Relaxed structures from a DFT study of Fe on N's site in free-standing monolayer h-BN

They can include metastable forms and reference structures, such as a clean host or a free molecule. Learned potentials proposed many of the starting structures, and made any amorphous part.

A slab (B81FeN80, charge +1, net moment 2 μB), relaxed in HSE06:
162
Lattice="22.4557 0 0 -11.2278 19.4472 0 0 0 16" pbc="T T F"
N 11.228 3.602 7.047
B 9.982 4.323 7.048
B 12.474 4.323 7.049
N 9.981 5.762 7.035
N 12.475 5.762 7.036
B 8.735 6.484 7.046
B 11.228 6.483 7.028
B 13.721 6.484 7.046
N 8.733 7.923 7.038
N 11.228 7.923 7.024
N 13.723 7.923 7.036
B 9.981 8.643 7.03
B 12.475 8.643 7.029
B 14.968 8.644 7.049
N 9.981 10.083 7.039
N 12.475 10.083 7.037
N 14.97 10.083 7.048
B 11.228 10.801 7.048
B 13.722 10.802 7.05
B 7.488 0.001 7.129
B 9.981 0.001 7.08
B 12.475 0.001 7.083
B 14.967 0.001 7.137
N 7.486 1.442 7.123
N 9.98 1.441 7.071
N 12.475 1.441 7.073
N 14.97 1.442 7.13
B 8.736 2.163 7.085
B 11.228 2.162 7.061
B 13.72 2.163 7.089
N 8.733 3.602 7.071
N 13.723 3.602 7.074
B 7.49 4.324 7.095
B 14.966 4.324 7.098
N 7.486 5.763 7.075
N 14.97 5.763 7.076
B 6.243 6.485 7.097
B 16.213 6.485 7.098
N -3.744 7.923 7.128
N 3.744 7.923 7.13
N 6.239 7.923 7.075
N 16.217 7.923 7.074
B -4.993 8.645 7.089
B -2.497 8.645 7.135
B 2.497 8.645 7.137
B 4.993 8.645 7.091
B 7.487 8.644 7.052
N -4.991 10.083 7.073
N -2.495 10.082 7.102
N 0 10.082 7.119
N 2.495 10.082 7.105
N 4.991 10.083 7.078
N 7.486 10.083 7.053
B -6.239 10.803 7.062
B -3.744 10.804 7.082
B -1.248 10.804 7.101
B 1.248 10.804 7.103
B 3.744 10.804 7.087
B 6.239 10.803 7.067
B 8.733 10.802 7.053
N -6.238 12.244 7.072
N -3.743 12.244 7.078
N -1.248 12.244 7.086
N 1.248 12.244 7.088
N 3.743 12.244 7.084
N 6.238 12.244 7.079
N 8.733 12.244 7.078
N 11.228 12.244 7.079
N 13.723 12.244 7.074
B -7.485 12.961 7.087
B -4.99 12.964 7.081
B -2.495 12.965 7.081
B 0 12.965 7.084
B 2.495 12.965 7.086
B 4.99 12.964 7.088
B 7.485 12.961 7.094
B 9.98 12.959 7.101
B 12.475 12.959 7.098
N -7.486 14.404 7.126
N -4.992 14.406 7.099
N -2.496 14.406 7.084
N 0 14.405 7.081
N 2.496 14.406 7.089
N 4.992 14.406 7.108
N 7.486 14.404 7.134
B -6.237 15.122 7.131
B -3.742 15.125 7.097
B -1.247 15.126 7.082
B 1.248 15.126 7.085
B 3.742 15.125 7.105
B 6.237 15.122 7.14
N -3.744 16.567 7.113
N -1.248 16.567 7.084
N 1.248 16.567 7.087
N 3.744 16.567 7.121
B -2.494 17.287 7.097
B 0 17.287 7.082
B 2.494 17.287 7.103
N -2.496 18.728 7.098
N 0 18.728 7.078
N 2.496 18.728 7.104
B 4.998 0 7.248
B 6.247 2.164 7.17
B 16.209 2.164 7.177
N 6.239 3.603 7.151
N 16.216 3.603 7.156
B 5.001 4.328 7.199
B 17.455 4.328 7.203
N 4.992 5.763 7.154
N 17.464 5.763 7.156
B 3.75 6.489 7.175
B 18.706 6.489 7.176
N -1.248 7.921 7.18
N 1.248 7.921 7.18
B 0 8.646 7.16
N 9.981 14.403 7.159
N 12.475 14.403 7.156
B 8.731 15.116 7.18
B 11.228 15.113 7.204
B 13.725 15.116 7.174
N -6.24 16.567 7.174
N 6.24 16.567 7.184
B -4.988 17.285 7.153
B 4.988 17.285 7.163
N -4.992 18.728 7.173
N 4.992 18.728 7.182
B 17.457 0 7.257
N 4.995 1.442 7.251
N 17.461 1.442 7.259
N 3.748 3.604 7.31
N 18.708 3.604 7.315
N -2.498 5.766 7.257
N 0 5.761 7.328
N 2.499 5.766 7.256
B -1.251 6.49 7.255
B 1.251 6.49 7.254
N -8.731 16.562 7.254
N 8.731 16.561 7.26
N 11.228 16.56 7.315
B -7.481 17.279 7.25
B 7.481 17.279 7.258
N -7.486 18.727 7.322
N 7.486 18.727 7.331
B 3.769 2.169 7.353
B 18.687 2.169 7.359
B 2.515 4.34 7.355
B 19.941 4.34 7.359
B 9.974 17.26 7.36
B 12.482 17.26 7.357
N 2.515 1.44 7.534
N 19.941 1.44 7.539
N -1.257 3.619 7.54
N 1.257 3.619 7.537
B 0 4.344 7.481
N -9.97 18.711 7.537
N 9.97 18.711 7.54
B -8.713 19.436 7.477
B 8.713 19.436 7.483
B 1.354 2.221 7.76
B 21.103 2.221 7.763
B 11.228 19.326 7.761
Fe 0.002 1.442 8.976

A slab (B81FeN80, charge +1, net moment 4 μB), relaxed in HSE06:
162
Lattice="22.4557 0 0 -11.2278 19.4472 0 0 0 16" pbc="T T F"
B 7.488 0.001 7.144
B 9.981 0.001 7.135
B 12.475 0.001 7.138
B 14.968 0.001 7.149
N 7.483 1.442 7.141
N 9.98 1.442 7.135
N 12.476 1.442 7.142
B 6.242 2.163 7.149
B 8.735 2.163 7.134
B 11.228 2.162 7.137
N 6.236 3.601 7.139
N 8.732 3.602 7.126
N 11.228 3.602 7.134
B 4.997 4.325 7.147
B 7.489 4.324 7.123
B 9.981 4.323 7.124
B 12.474 4.323 7.139
N 4.989 5.76 7.121
N 7.485 5.762 7.108
N 9.98 5.762 7.115
N 12.475 5.762 7.133
B 1.251 6.487 7.149
B 3.747 6.484 7.12
B 6.241 6.484 7.103
B 8.735 6.483 7.104
B 11.228 6.483 7.119
B 13.721 6.484 7.139
N -3.742 7.92 7.148
N -1.248 7.919 7.139
N 1.248 7.919 7.118
N 3.742 7.919 7.096
N 6.238 7.922 7.086
N 8.733 7.923 7.093
N 11.228 7.923 7.112
N 13.723 7.923 7.132
N 16.218 7.922 7.145
B -4.992 8.644 7.142
B -2.497 8.644 7.136
B 0 8.644 7.12
B 2.497 8.644 7.098
B 4.992 8.643 7.083
B 7.487 8.643 7.084
B 9.981 8.643 7.099
B 12.475 8.643 7.12
B 14.969 8.643 7.136
N -4.991 10.082 7.134
N -2.496 10.081 7.125
N 0 10.081 7.107
N 2.496 10.081 7.086
N 4.991 10.082 7.074
N 7.486 10.083 7.078
N 9.981 10.084 7.096
N 12.475 10.084 7.117
N 14.97 10.083 7.131
B -6.239 10.803 7.133
B -3.744 10.804 7.128
B -1.248 10.804 7.114
B 1.248 10.804 7.094
B 3.744 10.804 7.078
B 6.239 10.803 7.075
B 8.734 10.802 7.087
B 11.228 10.802 7.108
B 13.722 10.802 7.125
N -6.239 12.245 7.133
N -3.744 12.244 7.126
N -1.248 12.243 7.111
N 1.248 12.243 7.093
N 3.744 12.244 7.079
N 6.239 12.245 7.079
N 8.734 12.245 7.093
N 11.228 12.245 7.115
N 13.722 12.245 7.128
B -7.486 12.962 7.134
B -4.991 12.963 7.131
B -2.495 12.964 7.12
B 0 12.965 7.104
B 2.496 12.964 7.089
B 4.991 12.964 7.083
B 7.486 12.963 7.091
B 9.981 12.961 7.111
B 12.475 12.961 7.128
N -7.488 14.407 7.143
N -4.992 14.406 7.135
N -2.496 14.405 7.124
N 0 14.405 7.11
N 2.496 14.406 7.098
N 4.992 14.406 7.096
N 7.488 14.407 7.108
N 9.982 14.407 7.132
N 12.474 14.407 7.146
B -6.237 15.123 7.144
B -3.743 15.125 7.132
B -1.247 15.126 7.12
B 1.248 15.126 7.108
B 3.743 15.125 7.103
B 6.238 15.123 7.111
B 8.733 15.121 7.132
N -3.745 16.567 7.138
N -1.248 16.567 7.127
N 1.248 16.567 7.119
N 3.745 16.568 7.119
N 6.241 16.568 7.134
B -4.989 17.286 7.149
B -2.494 17.287 7.134
B 0 17.287 7.126
B 2.495 17.287 7.125
B 4.989 17.286 7.135
N -2.496 18.728 7.137
N 0 18.728 7.133
N 2.497 18.728 7.137
B 4.997 0.001 7.174
B 17.459 0.001 7.181
N 4.985 1.442 7.174
N 14.973 1.442 7.159
N 17.471 1.442 7.195
B 3.752 2.167 7.21
B 13.721 2.163 7.15
B 16.214 2.164 7.176
B 18.703 2.167 7.233
N 3.739 3.599 7.191
N 13.724 3.602 7.151
N 16.22 3.602 7.177
N 18.717 3.599 7.224
B 0 4.339 7.247
B 2.505 4.327 7.199
B 14.967 4.324 7.16
B 17.459 4.325 7.19
B 19.951 4.327 7.227
N -2.493 5.756 7.184
N 0 5.759 7.183
N 2.493 5.756 7.151
N 14.971 5.762 7.153
N 17.466 5.76 7.172
B -1.251 6.487 7.168
B 16.214 6.484 7.156
B 18.709 6.484 7.167
B 11.228 15.118 7.157
B 13.723 15.121 7.154
N -8.736 16.571 7.178
N -6.241 16.567 7.154
N 8.737 16.571 7.165
N 11.228 16.571 7.2
B -7.482 17.281 7.176
B 7.482 17.281 7.164
B 9.981 17.275 7.21
B 12.476 17.275 7.215
N -7.487 18.728 7.196
N -4.993 18.729 7.154
N 4.993 18.729 7.154
N 7.488 18.728 7.197
N 2.483 1.436 7.28
N 19.973 1.435 7.294
N -1.237 3.593 7.287
N 1.237 3.593 7.274
N -9.982 18.741 7.282
N 9.982 18.741 7.283
B -8.717 19.438 7.252
B 8.717 19.438 7.257
B 1.283 2.181 7.391
B 21.173 2.181 7.399
B 11.228 19.408 7.392
Fe 0.004 1.441 8.926

A slab (B81FeN80, net moment 1 μB), relaxed in HSE06:
162
Lattice="22.4557 0 0 -11.2278 19.4472 0 0 0 16" pbc="T T F"
N 8.732 7.923 7.045
N 11.228 7.923 7.038
N 13.723 7.923 7.045
B 7.484 8.643 7.041
B 9.98 8.644 7.033
B 12.476 8.644 7.033
B 14.971 8.643 7.042
N -4.99 10.083 7.025
N -2.495 10.082 7.026
N 0 10.081 7.026
N 2.495 10.082 7.026
N 4.99 10.083 7.025
N 7.485 10.084 7.025
N 9.98 10.085 7.024
N 12.475 10.085 7.024
N 14.971 10.084 7.025
B -6.237 10.804 7.022
B -3.742 10.803 7.018
B -1.247 10.802 7.015
B 1.247 10.802 7.015
B 3.742 10.803 7.018
B 6.237 10.804 7.022
B 8.733 10.805 7.026
B 11.228 10.806 7.028
B 13.723 10.805 7.026
N -6.238 12.245 7.023
N -3.743 12.244 7.009
N -1.248 12.243 7.001
N 1.248 12.243 7.001
N 3.743 12.244 7.01
N 6.238 12.245 7.024
N 8.733 12.246 7.038
N 11.228 12.247 7.044
N 13.723 12.246 7.037
B -7.485 12.967 7.043
B -4.99 12.966 7.023
B -2.495 12.964 7.007
B 0 12.964 7.001
B 2.495 12.964 7.008
B 4.99 12.966 7.025
B 7.485 12.967 7.044
N -4.991 14.407 7.044
N -2.496 14.406 7.018
N 0 14.405 7.009
N 2.496 14.406 7.019
N 4.991 14.407 7.046
B -3.743 15.126 7.044
B -1.248 15.126 7.022
B 1.248 15.126 7.022
B 3.743 15.126 7.046
N -1.248 16.566 7.043
N 1.248 16.566 7.043
B 7.485 0 7.138
B 9.98 0 7.087
B 12.476 0 7.088
B 14.971 0 7.14
N 9.98 1.441 7.097
N 12.476 1.441 7.098
B 8.732 2.161 7.119
B 11.228 2.161 7.093
B 13.724 2.161 7.121
N 8.732 3.601 7.112
N 11.228 3.601 7.088
N 13.724 3.601 7.113
B 7.484 4.321 7.132
B 9.98 4.322 7.088
B 12.476 4.322 7.089
B 14.972 4.321 7.134
N 7.485 5.762 7.102
N 9.98 5.762 7.07
N 12.476 5.762 7.07
N 14.971 5.762 7.103
B -3.741 6.48 7.145
B 3.741 6.48 7.145
B 6.236 6.481 7.104
B 8.732 6.482 7.07
B 11.228 6.483 7.057
B 13.724 6.482 7.07
B 16.22 6.481 7.105
N -3.742 7.92 7.082
N -1.247 7.919 7.096
N 1.247 7.919 7.096
N 3.742 7.92 7.081
N 6.237 7.922 7.062
N 16.219 7.922 7.063
B -4.989 8.641 7.054
B -2.494 8.64 7.065
B 0 8.64 7.071
B 2.494 8.64 7.065
B 4.989 8.641 7.054
B 9.98 12.968 7.059
B 12.475 12.968 7.059
N -7.486 14.408 7.077
N 7.486 14.408 7.079
N 9.981 14.408 7.106
N 12.475 14.408 7.105
B -8.733 15.129 7.123
B -6.238 15.128 7.083
B 6.239 15.128 7.085
B 8.733 15.129 7.125
B 11.228 15.129 7.148
N -6.239 16.568 7.134
N -3.743 16.567 7.076
N 3.744 16.567 7.078
N 6.239 16.568 7.137
B -4.991 17.288 7.127
B -2.496 17.287 7.07
B 0 17.287 7.051
B 2.496 17.287 7.072
B 4.991 17.288 7.129
N -2.496 18.727 7.095
N 0 18.727 7.072
N 2.496 18.727 7.097
N 7.485 1.441 7.151
N 14.971 1.441 7.154
B 6.237 2.161 7.204
B 16.218 2.161 7.206
N 6.237 3.601 7.189
N 16.218 3.601 7.191
B 4.989 4.321 7.223
B 17.467 4.321 7.224
N -2.494 5.76 7.206
N 0 5.759 7.241
N 2.494 5.76 7.205
N 4.989 5.761 7.156
N 17.466 5.761 7.157
B -1.247 6.479 7.179
B 1.247 6.479 7.179
N -8.733 16.568 7.199
N 8.733 16.568 7.201
N 11.228 16.568 7.247
B -7.486 17.289 7.21
B 7.486 17.289 7.213
N -4.991 18.728 7.169
N 4.991 18.728 7.172
B 4.99 0 7.251
B 17.465 0 7.254
N 4.992 1.44 7.276
N 17.464 1.44 7.278
N 3.744 3.602 7.331
N 18.711 3.602 7.331
B -2.494 4.322 7.331
B 2.494 4.322 7.331
B -9.979 17.287 7.293
B 9.979 17.287 7.294
N -7.486 18.728 7.3
N 7.486 18.728 7.302
B 3.747 2.16 7.384
B 18.709 2.16 7.385
B 0 4.326 7.412
B 2.5 -0.001 7.455
B 19.956 -0.001 7.457
N -1.249 3.61 7.485
N 1.249 3.61 7.486
N -9.977 18.72 7.469
N 9.977 18.72 7.47
N 2.508 1.439 7.559
N 19.948 1.439 7.56
B 11.228 19.407 7.732
B 1.295 2.197 7.817
B 21.161 2.198 7.816
Fe 0 1.413 8.999

A slab (B81FeN80, net moment 3 μB), relaxed in HSE06:
162
Lattice="22.4557 0 0 -11.2278 19.4472 0 0 0 16" pbc="T T F"
B 9.98 0 7.031
B 12.476 0 7.031
N 9.979 1.441 7.038
N 12.476 1.441 7.037
B 11.228 2.161 7.036
N 11.228 3.601 7.039
B 9.979 4.321 7.047
B 12.476 4.321 7.045
N 9.98 5.762 7.046
N 12.476 5.762 7.043
B 11.228 6.482 7.041
N 11.228 7.923 7.041
N 13.723 7.923 7.045
B 9.98 8.643 7.046
B 12.476 8.644 7.043
B 14.971 8.643 7.049
N -4.99 10.083 7.043
N -2.495 10.082 7.046
N 12.475 10.085 7.05
N 14.97 10.084 7.045
B -6.238 10.804 7.043
B -3.742 10.803 7.037
B -1.247 10.803 7.037
B 1.248 10.803 7.039
B 3.743 10.803 7.043
N -6.238 12.245 7.045
N -3.743 12.244 7.026
N -1.247 12.244 7.017
N 1.248 12.244 7.019
N 3.743 12.244 7.031
B -4.99 12.965 7.037
B -2.495 12.964 7.018
B 0 12.964 7.012
B 2.496 12.964 7.021
B 4.991 12.965 7.043
N -4.991 14.406 7.046
N -2.495 14.405 7.015
N 0 14.405 7.005
N 2.496 14.405 7.017
B -3.743 15.126 7.034
B -1.248 15.125 7.009
B 1.248 15.126 7.01
B 3.744 15.126 7.037
N -3.743 16.567 7.045
N -1.248 16.566 7.012
N 1.248 16.566 7.013
N 3.744 16.567 7.048
B -2.495 17.287 7.032
B 0 17.287 7.014
B 2.496 17.287 7.032
N -2.496 18.727 7.041
N 0 18.727 7.02
N 2.496 18.727 7.041
B 7.484 0 7.076
B 14.972 0 7.075
N 7.483 1.441 7.085
N 14.973 1.441 7.081
B 6.235 2.16 7.131
B 8.731 2.161 7.06
B 13.725 2.161 7.057
B 16.221 2.16 7.127
N 6.235 3.6 7.13
N 8.731 3.601 7.062
N 13.724 3.601 7.058
N 16.221 3.601 7.123
B 7.483 4.321 7.089
B 14.972 4.321 7.082
N 4.988 5.76 7.135
N 7.484 5.761 7.078
N 14.972 5.761 7.071
N 17.467 5.76 7.126
B -3.741 6.48 7.131
B 3.74 6.479 7.14
B 6.236 6.481 7.093
B 8.732 6.482 7.056
B 13.724 6.482 7.051
B 16.22 6.481 7.084
N -3.741 7.92 7.087
N -1.247 7.921 7.111
N 1.247 7.921 7.114
N 3.741 7.92 7.095
N 6.237 7.921 7.071
N 8.732 7.923 7.051
N 16.219 7.922 7.062
B -4.989 8.642 7.063
B -2.494 8.642 7.08
B 0 8.642 7.092
B 2.495 8.641 7.086
B 4.989 8.641 7.071
B 7.484 8.643 7.056
N 0 10.082 7.051
N 2.495 10.082 7.052
N 4.99 10.083 7.051
N 7.485 10.084 7.052
N 9.98 10.085 7.052
B 6.238 10.804 7.05
B 8.733 10.805 7.057
B 11.228 10.805 7.06
B 13.723 10.805 7.053
N 6.239 12.245 7.052
N 8.734 12.246 7.073
N 11.228 12.247 7.083
N 13.722 12.246 7.068
B -7.486 12.967 7.067
B 7.486 12.967 7.072
B 9.981 12.968 7.097
B 12.475 12.967 7.094
N -7.487 14.408 7.09
N 4.992 14.406 7.05
N 7.487 14.408 7.096
N 9.981 14.409 7.138
N 12.475 14.409 7.136
B -8.734 15.129 7.136
B -6.238 15.127 7.08
B 6.239 15.127 7.085
B 8.734 15.13 7.141
N -6.238 16.567 7.108
N 6.239 16.567 7.113
B -4.991 17.287 7.086
B 4.991 17.287 7.088
N -4.991 18.727 7.106
N 4.992 18.727 7.106
B 4.99 -0.001 7.172
B 17.466 0 7.173
N 4.987 1.44 7.185
N 17.469 1.44 7.182
B 4.987 4.319 7.173
B 17.468 4.32 7.165
N -2.493 5.759 7.186
N 0 5.762 7.23
N 2.492 5.758 7.194
B -1.247 6.481 7.176
B 1.247 6.481 7.18
B 11.228 15.13 7.177
N -8.734 16.57 7.189
N 8.735 16.571 7.195
B -7.485 17.287 7.174
B 7.486 17.288 7.179
N -7.484 18.726 7.225
N 7.485 18.727 7.228
B 3.741 2.159 7.278
B 18.714 2.159 7.275
N 3.74 3.599 7.258
N 18.715 3.6 7.251
B -2.493 4.321 7.277
B 2.492 4.319 7.284
N 11.228 16.57 7.26
B -9.98 17.29 7.28
B 9.981 17.291 7.285
N 2.496 1.434 7.407
N 19.959 1.436 7.409
N -1.244 3.604 7.411
N 1.242 3.601 7.416
B 0 4.327 7.358
N -9.975 18.731 7.408
N 9.978 18.733 7.414
B -8.725 19.443 7.353
B 8.727 19.445 7.357
B 1.28 2.175 7.655
B 21.172 2.18 7.659
B 11.231 19.416 7.651
Fe -0.008 1.448 8.995

A slab (B81FeN80, charge -1), relaxed in r2SCAN+rVV10:
162
Lattice="22.4948 0 0 -11.2474 19.4811 0 0 0 16" pbc="T T F"
B 9.996 -0.001 7.012
B 12.499 -0.001 7.013
N 9.997 1.442 7.027
N 12.498 1.442 7.028
B 11.248 2.163 7.029
N 11.248 3.607 7.038
B 9.996 4.327 7.049
B 12.5 4.327 7.049
N 9.997 5.771 7.049
N 12.498 5.771 7.048
B 11.248 6.492 7.044
N 8.747 7.937 7.049
N 11.248 7.937 7.042
N 13.748 7.936 7.047
B 7.495 8.657 7.049
B 9.997 8.659 7.044
B 12.499 8.659 7.043
B 15 8.657 7.046
N -4.997 10.101 7.024
N -2.498 10.101 7.018
N 0 10.101 7.019
N 2.499 10.101 7.021
N 4.998 10.101 7.028
N 7.498 10.102 7.038
N 9.998 10.102 7.048
N 12.498 10.102 7.046
N 14.998 10.102 7.035
B -6.247 10.824 7.025
B -3.747 10.822 7.009
B -1.249 10.821 7.002
B 1.249 10.821 7.003
B 3.748 10.822 7.013
B 6.247 10.824 7.03
B 8.748 10.826 7.049
B 13.748 10.826 7.046
N -6.248 12.267 7.023
N -3.749 12.266 6.991
N -1.249 12.266 6.975
N 1.25 12.266 6.976
N 3.749 12.266 6.995
N 6.248 12.267 7.028
B -4.999 12.989 7.008
B -2.499 12.987 6.978
B 0 12.987 6.968
B 2.5 12.987 6.981
B 4.999 12.989 7.013
N -4.999 14.432 7.017
N -2.499 14.431 6.974
N 0 14.43 6.96
N 2.5 14.431 6.977
N 4.999 14.432 7.022
B -3.75 15.154 7.001
B -1.25 15.152 6.968
B 1.251 15.152 6.969
B 3.751 15.154 7.005
N -3.749 16.595 7.017
N -1.25 16.595 6.975
N 1.25 16.595 6.977
N 3.75 16.595 7.021
B -2.501 17.317 7.002
B 0 17.317 6.98
B 2.502 17.317 7.005
N -2.5 18.759 7.02
N 0 18.759 6.994
N 2.501 18.759 7.022
B 7.493 -0.001 7.068
B 15.002 -0.001 7.072
N 7.497 1.442 7.087
N 14.998 1.442 7.089
B 8.744 2.162 7.058
B 13.752 2.162 7.06
N 8.747 3.606 7.066
N 13.749 3.606 7.067
B 7.492 4.325 7.102
B 15.004 4.325 7.102
N 7.497 5.771 7.088
N 14.999 5.771 7.087
B 6.242 6.49 7.102
B 8.745 6.492 7.06
B 13.751 6.492 7.059
B 16.253 6.49 7.101
N -3.747 7.936 7.086
N -1.248 7.936 7.106
N 1.249 7.936 7.107
N 3.748 7.936 7.088
N 6.247 7.936 7.066
N 16.248 7.936 7.063
B -4.994 8.655 7.056
B -2.496 8.654 7.068
B 0 8.654 7.076
B 2.496 8.654 7.07
B 4.995 8.656 7.059
B 11.248 10.827 7.058
N 8.748 12.268 7.066
N 11.248 12.268 7.086
N 13.747 12.268 7.062
B -7.498 12.992 7.055
B 7.499 12.992 7.059
B 9.998 12.995 7.101
B 12.497 12.995 7.1
N -7.498 14.432 7.084
N 7.498 14.432 7.089
B -6.251 15.157 7.066
B 6.251 15.157 7.071
N -6.249 16.596 7.103
N 6.249 16.596 7.109
B -5.003 17.319 7.074
B 5.003 17.319 7.079
N -5 18.759 7.105
N 5 18.759 7.109
B 4.991 0 7.202
B 17.505 0 7.206
N 5 1.441 7.228
N 17.495 1.441 7.232
B 6.24 2.161 7.156
B 16.255 2.161 7.158
N 6.247 3.606 7.158
N 16.248 3.606 7.159
B 4.988 4.323 7.217
B 17.508 4.323 7.218
N -2.498 5.774 7.229
N 2.499 5.774 7.23
N 4.997 5.771 7.159
N 17.498 5.771 7.158
B -3.741 6.488 7.156
B -1.245 6.486 7.203
B 1.246 6.486 7.204
B 3.742 6.488 7.157
N 9.998 14.433 7.158
N 12.498 14.433 7.156
B -8.749 15.161 7.154
B 8.75 15.161 7.157
B 11.248 15.165 7.217
N -8.746 16.595 7.227
N 8.746 16.595 7.231
B -7.502 17.324 7.201
B 7.503 17.324 7.206
N 3.751 3.609 7.339
N 18.744 3.609 7.341
N 0 5.772 7.275
N 11.248 16.593 7.339
N -7.499 18.76 7.273
N 7.499 18.76 7.277
B 3.738 2.156 7.37
B 18.758 2.156 7.373
B -2.486 4.323 7.372
B 2.487 4.323 7.371
B -9.996 17.331 7.371
B 9.997 17.331 7.372
B 2.494 0.004 7.479
B 20.002 0.004 7.482
B 0 4.322 7.48
N 2.518 1.441 7.563
N 19.978 1.441 7.566
N -1.257 3.624 7.565
N 1.257 3.624 7.564
N -9.986 18.745 7.563
N 9.987 18.745 7.565
B 1.286 2.185 7.952
B 21.21 2.185 7.954
B 11.248 19.44 7.953
Fe 0.001 1.443 9.04

A slab (B81FeN80, charge -1, net moment 2 μB), relaxed in r2SCAN+rVV10:
162
Lattice="22.4948 0 0 -11.2474 19.4811 0 0 0 16" pbc="T T F"
B -4.994 8.654 7.049
B -2.496 8.653 7.043
B 0 8.653 7.044
B 2.497 8.653 7.05
N -4.998 10.1 7.028
N -2.499 10.1 7.019
N 0 10.1 7.017
N 2.499 10.1 7.025
N 4.998 10.1 7.037
N 7.498 10.102 7.046
N 12.498 10.103 7.047
N 14.998 10.102 7.039
B -6.247 10.824 7.031
B -3.747 10.821 7.019
B -1.249 10.82 7.013
B 1.249 10.82 7.016
B 3.748 10.821 7.027
B 6.247 10.824 7.039
B 8.748 10.827 7.049
B 13.748 10.827 7.043
N -6.248 12.267 7.028
N -3.749 12.266 7.013
N -1.249 12.265 7.006
N 1.25 12.265 7.009
N 3.749 12.266 7.021
N 6.249 12.267 7.037
N 13.747 12.269 7.045
B -7.499 12.993 7.042
B -4.999 12.989 7.023
B -2.499 12.987 7.011
B 0 12.986 7.009
B 2.499 12.987 7.017
B 4.999 12.989 7.032
N -4.998 14.431 7.032
N -2.499 14.43 7.017
N 0 14.43 7.014
N 2.499 14.43 7.022
N 4.998 14.431 7.041
B -3.75 15.153 7.031
B -1.25 15.152 7.02
B 1.25 15.152 7.023
B 3.75 15.153 7.039
N -3.748 16.595 7.048
N -1.249 16.594 7.032
N 1.249 16.594 7.034
B -2.5 17.317 7.048
B 0 17.316 7.039
B 7.495 -0.001 7.095
B 9.997 -0.001 7.063
B 12.498 -0.001 7.064
B 15 -0.001 7.1
N 7.497 1.442 7.11
N 9.997 1.442 7.074
N 12.498 1.442 7.074
N 14.998 1.442 7.112
B 8.744 2.163 7.093
B 11.248 2.163 7.075
B 13.751 2.163 7.093
N 8.747 3.607 7.096
N 11.248 3.607 7.078
N 13.749 3.607 7.094
B 7.492 4.326 7.117
B 9.996 4.327 7.083
B 12.499 4.327 7.082
B 15.003 4.326 7.113
N -2.495 5.767 7.143
N 4.996 5.77 7.135
N 7.497 5.771 7.1
N 9.997 5.772 7.077
N 12.498 5.772 7.075
N 14.999 5.771 7.094
N 17.5 5.769 7.125
B -3.74 6.485 7.107
B -1.245 6.485 7.118
B 1.246 6.485 7.123
B 3.741 6.485 7.117
B 6.242 6.489 7.101
B 8.745 6.492 7.08
B 11.248 6.493 7.07
B 13.751 6.492 7.075
B 16.253 6.489 7.092
N -3.746 7.933 7.059
N -1.249 7.935 7.057
N 1.249 7.935 7.061
N 3.747 7.934 7.068
N 6.247 7.935 7.07
N 8.747 7.937 7.064
N 11.248 7.937 7.06
N 13.748 7.937 7.059
N 16.249 7.935 7.061
B 4.995 8.655 7.058
B 7.496 8.658 7.059
B 9.997 8.66 7.058
B 12.498 8.66 7.055
B 15 8.657 7.052
N 9.998 10.103 7.05
B 11.248 10.828 7.051
N 8.748 12.269 7.052
N 11.248 12.27 7.058
B 7.499 12.993 7.051
B 9.998 12.997 7.066
B 12.497 12.997 7.062
N -7.498 14.434 7.057
N 7.499 14.434 7.067
N 9.998 14.436 7.094
N 12.497 14.436 7.089
B -8.75 15.165 7.093
B -6.25 15.157 7.056
B 6.25 15.157 7.067
B 8.75 15.165 7.101
B 11.248 15.169 7.126
N -8.748 16.602 7.139
N -6.248 16.597 7.085
N 3.748 16.594 7.056
N 6.248 16.596 7.097
N 8.748 16.601 7.149
B -7.502 17.325 7.144
B -5.001 17.319 7.082
B 2.501 17.316 7.053
B 5.001 17.318 7.091
N -4.998 18.759 7.112
N -2.499 18.759 7.064
N 0 18.759 7.052
N 2.499 18.759 7.068
N 4.998 18.759 7.12
B 4.993 0 7.178
B 17.502 0 7.186
N 4.997 1.441 7.205
N 17.498 1.441 7.207
B 6.24 2.161 7.157
B 16.255 2.161 7.156
N 6.246 3.606 7.157
N 16.249 3.606 7.152
B 4.987 4.322 7.19
B 17.508 4.322 7.182
N 0.001 5.77 7.161
N 2.496 5.767 7.152
N 11.248 16.602 7.199
B -10 17.341 7.226
B 7.501 17.324 7.156
B 10 17.34 7.234
N -7.496 18.76 7.21
N 7.496 18.76 7.221
B 3.735 2.156 7.312
B 18.761 2.156 7.309
N 3.747 3.606 7.278
N 18.749 3.605 7.268
B -2.481 4.315 7.257
B 0.001 4.32 7.313
B 2.483 4.315 7.268
B 2.494 0.004 7.353
B 20.001 0.004 7.361
N -1.244 3.607 7.38
N 1.245 3.608 7.391
N -9.996 18.765 7.368
N 9.996 18.763 7.378
N 2.505 1.438 7.455
N 19.991 1.438 7.455
B 0.001 0.015 7.69
B -1.249 2.17 7.743
B 1.253 2.17 7.751
Fe -0.003 1.426 8.994
